Simulation summary

Within r²SCAN, Sr4GeN4 (space group No. 14) is found to have a shear modulus of 34 GPa and a Young's modulus of 88 GPa.
Hf3ZrO (space group No. 12) was studied in r²SCAN, where its shear modulus equals 77 GPa and its Young's modulus equals 196 GPa.
La2SnSb (space group R-3m) was studied in r²SCAN, where its shear modulus equals 15 GPa and its Young's modulus equals 41 GPa.
Within r2SCAN+U, NiTi5Nb18O36 (space group No. 143) is found to have a shear modulus of 73 GPa and a Young's modulus of 189 GPa.